Calculated properties

| Compound | Space group | Case | measured | Method | Remark | Result |
|---|---|---|---|---|---|---|
| Na5Fe6O12 | P-1 | - | - | r2SCAN+U+rVV10 | the magnetic order is undecided | magnetic moment 0.39 μB/atom |
| Y$_3$O$_4$F | C2/m | - | - | r2SCAN meta-GGA | - | modulus of rigidity 62 GPa; E 160 GPa |
| Sr$_4$As$_2$Te (321) surface | I$\bar{4}$2d | - | - | r2SCAN+rVV10 | - | surface energy 0.76 J/m2 |
| Li$_2$ZnSnS$_4$ | C2/m | - | - | r2SCAN+rVV10 | - | formation energy -0.93 eV atom⁻¹ |
| Li7BiSe2 | Ibam | - | - | r2SCANh | - | calculated E$_g$^dir 2.20 eV; bandgap calculated with spin–orbit coupling (SOC) 1.69 eV; calculated density 3.76 g/cm^3; energy relative to competing phases 43 meV per atom |
| Ag$_2$ZnBe$_3$Al$_2$Te$_8$ | P1 | carriers: holes | - | HSE06 hybrid DFT | - | smallest eigenvalue of the HSE06 hole effective mass tensor 0.29 m_0; largest principal hole effective mass (HSE06) 0.99 m_0; assured DOS mass m$_d$* for holes from HSE06 0.46 m_0; hole Fermi surface complexity factor (HSE06) 1.0; assured hole Fermi surface complexity factor (HSE06) 1.0; min[E$_{VB1}$(k) − E$_{VB2}$(k)] for the top two valence bands near the VBM (HSE06) 0.10 eV |
| Nd$_8$Al$_3$N$_6$ | P$\bar{3}$m1 | - | - | r2SCAN meta-GGA | - | cell volume per atom 19.1 Å3/atom |
| Ba3O(CO4) | I4/mcm | (112) surface | - | r2SCAN meta-GGA | - | surface energy 0.58 J/m2 |
| Zr$_{25}$Te$_{48}$ | P2/m | - | - | r2SCAN meta-GGA | - | bulk elastic modulus 24 GPa |
| MoO3 | P213 | - | MoO3 (Pnma): formation enthalpy = -755.3 kJ/mol, or -1.957 eV/atom (298 K) | r2SCAN meta-GGA | - | formation energy -2.04 eV atom⁻¹ |
| MgPd$_2$Ga | I4/mmm | - | - | r2SCAN meta-GGA | - | formation energy -0.71 eV atom⁻¹ |
| Hg4Cd30Te | P3 | - | - | r2SCAN+rVV10 | - | formation energy 0.00 eV atom⁻¹ |